| crystal | space group | theory | K_0 [GPa] |
|---|---|---|---|
| monoclinic V₂Co₂MgO₈ | C2/m | r2SCAN+U | 134 |
| triclinic C₁₄H₁₅Cl₂NS | P-1 | r2SCAN+rVV10 | 12 |
| trigonal GaGeSb | P-3m1 | r2SCAN+rVV10 | 58 |
| hexagonal AlZr₄C₃ | P6₃/mmc | r2SCAN | 163 |
| orthorhombic TbCsSiS₄ | P2₁2₁2₁ | r2SCAN+rVV10 | 28 |
| MgNb2B6 | P6/mmm | r2SCAN | 250 |
| tetragonal RuNbLa | P4/nmm | r2SCAN | 94 |
| orthorhombic Pt₂Mg₅La | Immm | r2SCAN | 66 |
| InTiVF6 | C2/c | r2SCAN+U | 36 |
| tetragonal Pt₄PdCo | P4/mmm | r2SCAN | 242 |
| rhombohedral MgSc₂O | R-3m | r2SCAN | 81 |
| rhombohedral CuSr₂O₂Cl | R-3m | r2SCAN | 56 |